DFT results

According to r2SCAN, an O atom (bonded to 3 In; 2.71 Å from the defect) at an O vacancy holding two H (charge 0; as two H on metals; the missing O was bonded to 4 In; nearest metals In at 1.8 Å, In at 2.4 Å, In at 2.5 Å, In at 3.1 Å and In at 3.7 Å) in amorphous-phase In2O3 (remark: not checked against measurements; a learned potential made the glass; with the core hole its sign may differ) has an initial-state O 1s core-level binding energy shift relative to the O average in the defect-free film of 0.24 eV and a ΔE_B(O 1s, initial state) with respect to the same site in the defect-free cell of 0.55 eV. At the r2SCAN level, an O atom (bonded to 2 In and 1 Ga; 3.22 Å from the defect) at interstitial H (charge -1; as a hydroxyl; nearest metals Ga at 2.3 Å, In at 2.7 Å, Ga at 2.9 Å, In at 2.9 Å and Ga at 2.9 Å) in amorphous oxide with a metal composition of In:Ga:Zn = 2:2:1 (remark: not checked against measurements; a learned potential made the glass; metals trap two of the electrons, and in HSE06 such forms are almost never as stable as charge +1; without the cell's charged background, about 0.2 eV higher per unit of positive charge; with the core hole its sign may differ) shows an initial-state O 1s core-level binding energy shift relative to the O average in the defect-free film of -0.11 eV and a ΔE_B(O 1s, initial state) with respect to the same site in the defect-free cell of -0.03 eV. According to r2SCAN, an O atom (neighbours In at 2.02 Å (which has 4 O), In at 2.06 Å (5 O), In at 2.16 Å (6 O)) in In-Ga-O in the amorphous phase (In:Ga at. ratio 1:1) (quenched, defect-free, sample ID 1) (remark: not checked against measurements; a learned potential made the glass) has an initial-state O 1s core-level binding energy shift relative to the O average in the defect-free film of -0.29 eV. According to r2SCAN, an O atom (bonded to 2 In and 2 Zn; 3.08 Å from the defect) at an O vacancy (charge +2; the missing O was bonded to 1 In, 1 Ga and 1 Zn; nearest metals Zn at 2.1 Å, Ga at 2.4 Å, In at 2.5 Å, In at 3.0 Å and Zn at 3.0 Å) in amorphous oxide with a metal composition of In:Ga:Zn = 4:2:3 (remark: not checked against measurements; a learned potential made the glass; without the cell's charged background, about 0.2 eV higher per unit of positive charge; with the core hole its sign may differ) has an initial-state O 1s core-level binding energy shift relative to the O average in the defect-free film of 0.71 eV and a ΔE_B(O 1s, initial state) with respect to the same site in the defect-free cell of 0.35 eV. At the r2SCAN level, an O atom (bonded to 1 In, 1 Ga and 1 Zn; to 2 In, 1 Ga and 1 Zn without the defect; 2.85 Å from the defect) at an O vacancy (charge 0; the missing O was bonded to 1 In, 2 Ga and 1 Zn; nearest metals In at 1.7 Å, Ga at 2.0 Å, Zn at 2.1 Å, Ga at 2.2 Å and In at 3.7 Å) in amorphous oxide with a metal composition of In:Ga:Zn = 3:1:2 (remark: not checked against measurements; a learned potential made the glass; it may ionize in a larger cell; with the core hole its sign may differ) shows an initial-state O 1s core-level binding energy shift relative to the O average in the defect-free film of -0.55 eV and a ΔE_B(O 1s, initial state) with respect to the same site in the defect-free cell of -0.27 eV. At the r2SCAN level, an O atom (neighbours Zn at 1.93 Å (which has 4 O), In at 2.09 Å (6 O), In at 2.13 Å (5 O); 2.47 Å from the defect) at interstitial H (charge -1; as H on metal; nearest metals In at 1.8 Å, In at 2.3 Å, Zn at 2.4 Å, Zn at 3.0 Å and Zn at 3.1 Å) in amorphous oxide with a metal composition of In:Ga:Zn = 2:1:1 (remark: not checked against measurements; a learned potential made the glass; usually not the lowest form at this charge; without the cell's charged background, about 0.2 eV higher per unit of positive charge; with the core hole its sign may differ) shows an initial-state O 1s core-level binding energy shift relative to the O average in the defect-free film of -0.53 eV and a ΔE_B(O 1s, initial state) with respect to the same site in the defect-free cell of -1.04 eV. At the r2SCAN level, an O atom (bonded to 2 In and 1 Zn; 3.79 Å from the defect) at an O vacancy holding one H (charge +1; as H on metal; the missing O was bonded to 1 In, 2 Ga and 1 Zn; nearest metals Ga at 1.8 Å, Zn at 2.0 Å, Ga at 2.3 Å, In at 2.6 Å and In at 3.3 Å) in amorphous oxide with a metal composition of In:Ga:Zn = 2:1:3 (remark: not checked against measurements; a learned potential made the glass; without the cell's charged background, about 0.2 eV higher per unit of positive charge; with the core hole its sign may differ) shows an initial-state O 1s core-level binding energy shift relative to the O average in the defect-free film of -0.25 eV and a ΔE_B(O 1s, initial state) with respect to the same site in the defect-free cell of -0.09 eV. At the r2SCAN level, an O atom (bonded to 3 Ga; 3.00 Å from the defect) at an O vacancy holding one H (charge -1; as H on metal; the missing O was bonded to 3 Ga; nearest metals Ga at 1.3 Å, Ga at 1.8 Å, Ga at 2.5 Å, Ga at 3.0 Å and Ga at 3.1 Å) in amorphous-phase Ga2O3 (remark: not checked against measurements; a learned potential made the glass; metals trap two of the electrons, and in HSE06 such forms are almost never as stable as charge +1; without the cell's charged background, about 0.2 eV higher per unit of positive charge; with the core hole its sign may differ) shows an initial-state O 1s core-level binding energy shift relative to the O average in the defect-free film of -0.13 eV and a ΔE_B(O 1s, initial state) with respect to the same site in the defect-free cell of 0.10 eV. At the r2SCAN level, an O atom (bonded to 2 In, 1 Ga and 1 Zn; 2.62 Å from the defect) at interstitial H (charge -1; as H on metal; nearest metals Zn at 1.6 Å, Ga at 1.8 Å, In at 3.0 Å, Zn at 3.5 Å and In at 3.5 Å) in amorphous oxide with a metal composition of In:Ga:Zn = 2:1:2 (remark: not checked against measurements; a learned potential made the glass; usually not the lowest form at this charge; includes a lasting rearrangement of the glass; without the cell's charged background, about 0.2 eV higher per unit of positive charge; with the core hole its sign may differ) shows an initial-state O 1s core-level binding energy shift relative to the O average in the defect-free film of 0.04 eV and a ΔE_B(O 1s, initial state) with respect to the same site in the defect-free cell of -0.04 eV. At the r2SCAN level, an O atom (of a hydroxyl; neighbours Ga at 1.97 Å (which has 5 O), In at 2.22 Å (6 O), In at 2.48 Å (6 O); H at 0.978 Å; 0.98 Å from the defect) at an O vacancy holding two H (charge +2; as one H on metal and a hydroxyl; the missing O was bonded to 2 In and 2 Zn; nearest metals Zn at 1.7 Å, Zn at 1.9 Å, In at 2.9 Å, In at 3.4 Å and Ga at 3.5 Å) in amorphous InGaZnO4 generated with a cooling rate of 270 K/ps (remark: not checked against measurements; a learned potential made the glass; includes a lasting rearrangement of the glass; without the cell's charged background, about 0.2 eV higher per unit of positive charge; with the core hole its sign may differ) shows an initial-state O 1s core-level binding energy shift relative to the O average in the defect-free film of 0.87 eV and a ΔE_B(O 1s, initial state) with respect to the same site in the defect-free cell of 0.85 eV. According to r2SCAN, an O atom (bonded to 1 In and 2 Ga; 2.63 Å from the defect) at an O vacancy (charge 0; the missing O was bonded to 1 In and 2 Ga; nearest metals Ga at 1.5 Å, In at 1.9 Å, Ga at 2.4 Å, Ga at 2.7 Å and Ga at 3.5 Å) in In-Ga-O in the amorphous phase (In:Ga at. ratio 3:1) (remark: not checked against measurements; a learned potential made the glass; with the core hole its sign may differ) has an initial-state O 1s core-level binding energy shift relative to the O average in the defect-free film of 0.21 eV and a ΔE_B(O 1s, initial state) with respect to the same site in the defect-free cell of 0.09 eV. According to r2SCAN, an O atom (bonded to 2 In and 1 Ga; to 2 In, 1 Ga and 1 Zn without the defect; 3.76 Å from the defect) at interstitial H (charge -1; as a hydroxyl; nearest metals Ga at 2.4 Å, Zn at 2.6 Å, In at 2.7 Å, In at 2.7 Å and Zn at 3.0 Å) in amorphous oxide with a metal composition of In:Ga:Zn = 1:3:6 (remark: not checked against measurements; a learned potential made the glass; metals trap two of the electrons, and in HSE06 such forms are almost never as stable as charge +1; without the cell's charged background, about 0.2 eV higher per unit of positive charge; with the core hole its sign may differ) has an initial-state O 1s core-level binding energy shift relative to the O average in the defect-free film of 0.07 eV and a ΔE_B(O 1s, initial state) with respect to the same site in the defect-free cell of 0.02 eV. At the r2SCAN level, an O atom (bonded to 1 In and 2 Zn; 3.65 Å from the defect) at an O vacancy holding one H (charge -1; as H on metal; the missing O was bonded to 3 In and 1 Zn; nearest metals Zn at 1.8 Å, In at 1.8 Å, In at 2.2 Å, Zn at 2.9 Å and In at 3.2 Å) in amorphous In-Zn oxide (In:Zn = 2:1) (remark: not checked against measurements; a learned potential made the glass; it may ionize in a larger cell; metals trap two of the electrons, and in HSE06 such forms are almost never as stable as charge +1; without the cell's charged background, about 0.2 eV higher per unit of positive charge; with the core hole its sign may differ) shows an initial-state O 1s core-level binding energy shift relative to the O average in the defect-free film of -0.86 eV and a ΔE_B(O 1s, initial state) with respect to the same site in the defect-free cell of -0.29 eV. According to r2SCAN, an O atom (bonded to 1 In, 1 Ga and 1 Zn; 1.59 Å from the defect) at interstitial H (charge +1; as a hydroxyl; nearest metals Zn at 2.5 Å, In at 2.6 Å, Ga at 2.7 Å, In at 2.8 Å and Zn at 2.9 Å) in amorphous oxide with a metal composition of In:Ga:Zn = 1:1:4 (remark: not checked against measurements; a learned potential made the glass; without the cell's charged background, about 0.2 eV higher per unit of positive charge; with the core hole its sign may differ) has an initial-state O 1s core-level binding energy shift relative to the O average in the defect-free film of -0.34 eV and a ΔE_B(O 1s, initial state) with respect to the same site in the defect-free cell of 0.10 eV. At the r2SCAN level, an O atom (bonded to 2 Ga and 2 Zn; 3.48 Å from the defect) at interstitial H (charge +1; as a hydroxyl; nearest metals Ga at 2.4 Å, Zn at 2.6 Å, In at 2.6 Å, Ga at 2.7 Å and Zn at 2.9 Å) in amorphous oxide with a metal composition of In:Ga:Zn = 1:3:2 (remark: not checked against measurements; a learned potential made the glass; without the cell's charged background, about 0.2 eV higher per unit of positive charge; with the core hole its sign may differ) shows an initial-state O 1s core-level binding energy shift relative to the O average in the defect-free film of 0.60 eV and a ΔE_B(O 1s, initial state) with respect to the same site in the defect-free cell of 0.01 eV. According to r2SCAN, an O atom (bonded to 1 In and 3 Zn; 3.13 Å from the defect) at interstitial H (charge -1; as H on metal; nearest metals Zn at 1.7 Å, In at 1.9 Å, Zn at 2.6 Å, Zn at 2.8 Å and Zn at 3.2 Å) in In-Zn-O in the amorphous phase (In:Zn at. ratio 1:3) (remark: not checked against measurements; a learned potential made the glass; usually not the lowest form at this charge; without the cell's charged background, about 0.2 eV higher per unit of positive charge; with the core hole its sign may differ) has an initial-state O 1s core-level binding energy shift relative to the O average in the defect-free film of -0.15 eV and a ΔE_B(O 1s, initial state) with respect to the same site in the defect-free cell of -0.01 eV. At the PBEsol on HSE06 geometries level, the model's only O atom bonded to two Si and one Zn in the amorphous SiO2 in a stack of atomistic model 2 of the all-amorphous SiO2-on-InGaZnO4 stack (remark: atoms' shifts narrowly missed their lab check; one small model of the interface; includes this model's interface dipole) shows an initial-state O 1s chemical shift referenced to the mean peak position inside the amorphous InGaZnO4 layer of 0.99 eV. At the r2SCAN level, an O atom (bonded to 3 In and 1 Ga; 2.86 Å from the defect) at an O vacancy holding one H (charge -1; as H on metal; the missing O was bonded to 2 In and 1 Ga; nearest metals Ga at 1.5 Å, In at 2.0 Å, In at 2.4 Å, Ga at 3.0 Å and Ga at 3.4 Å) in amorphous In-Ga oxide (In:Ga = 1:2) (remark: not checked against measurements; a learned potential made the glass; metals trap two of the electrons, and in HSE06 such forms are almost never as stable as charge +1; without the cell's charged background, about 0.2 eV higher per unit of positive charge; with the core hole its sign may differ) shows an initial-state O 1s core-level binding energy shift relative to the O average in the defect-free film of -0.07 eV and a ΔE_B(O 1s, initial state) with respect to the same site in the defect-free cell of -0.37 eV. At the r2SCAN level, an O atom (neighbours Ga at 1.83 Å (which has 5 O), Ga at 1.86 Å (4 O), Zn at 2.06 Å (5 O)) in amorphous oxide with a metal composition of In:Ga:Zn = 1:4:1 (quenched, defect-free, sample ID 1) (remark: not checked against measurements; a learned potential made the glass) shows an initial-state O 1s core-level binding energy shift relative to the O average in the defect-free film of -0.30 eV. At the r2SCAN level, an O atom (bonded to 1 In, 1 Ga and 2 Zn; 3.47 Å from the defect) at interstitial H (charge -1; as a hydroxyl; nearest metals Ga at 2.5 Å, Ga at 2.6 Å, Zn at 2.6 Å, In at 2.8 Å and Ga at 2.8 Å) in amorphous In-Ga-Zn oxide (In:Ga:Zn = 1:2:1) (remark: not checked against measurements; a learned potential made the glass; it may ionize in a larger cell; metals trap two of the electrons, and in HSE06 such forms are almost never as stable as charge +1; without the cell's charged background, about 0.2 eV higher per unit of positive charge; with the core hole its sign may differ) shows an initial-state O 1s core-level binding energy shift relative to the O average in the defect-free film of -0.32 eV and a ΔE_B(O 1s, initial state) with respect to the same site in the defect-free cell of -0.05 eV. According to r2SCAN, an O atom (bonded to 3 In; 3.38 Å from the defect) at an O vacancy (charge 0; the missing O was bonded to 3 In; nearest metals In at 1.9 Å, In at 2.5 Å, In at 2.5 Å, In at 3.1 Å and In at 3.3 Å) in amorphous In-Zn oxide (In:Zn = 5:1) (remark: not checked against measurements; a learned potential made the glass; it may ionize in a larger cell; with the core hole its sign may differ) has an initial-state O 1s core-level binding energy shift relative to the O average in the defect-free film of -0.19 eV and a ΔE_B(O 1s, initial state) with respect to the same site in the defect-free cell of 0.18 eV. According to r2SCAN, an O atom (bonded to 2 In and 1 Ga; 2.40 Å from the defect) at interstitial H (charge +1; as a hydroxyl; nearest metals In at 2.6 Å, In at 2.7 Å, In at 2.8 Å, Ga at 3.0 Å and In at 3.2 Å) in amorphous oxide with a metal composition of In:Ga:Zn = 10:1:1 (remark: not checked against measurements; a learned potential made the glass; without the cell's charged background, about 0.2 eV higher per unit of positive charge; with the core hole its sign may differ) has an initial-state O 1s core-level binding energy shift relative to the O average in the defect-free film of 0.42 eV and a ΔE_B(O 1s, initial state) with respect to the same site in the defect-free cell of 0.25 eV. At the r2SCAN level, an O atom (bonded to 2 In and 1 Zn; to 3 In and 1 Zn without the defect; 2.76 Å from the defect) at an O vacancy holding one H (charge -1; as H on metal; the missing O was bonded to 1 In, 1 Ga and 1 Zn; nearest metals In at 1.7 Å, In at 2.0 Å, In at 2.3 Å, Zn at 2.3 Å and Zn at 3.7 Å) in amorphous oxide with a metal composition of In:Ga:Zn = 5:1:6 (remark: not checked against measurements; a learned potential made the glass; the structure isn't a minimum in HSE06; metals trap two of the electrons, and in HSE06 such forms are almost never as stable as charge +1; without the cell's charged background, about 0.2 eV higher per unit of positive charge; with the core hole its sign may differ) shows an initial-state O 1s core-level binding energy shift relative to the O average in the defect-free film of -0.50 eV and a ΔE_B(O 1s, initial state) with respect to the same site in the defect-free cell of -0.03 eV.